r2SCAN+rVV10 shifted to the HSE06 gap run on C₇H₈N₂OS₂ (space group P1̄, no. 2) finished: Abbe number (νd) = 4.8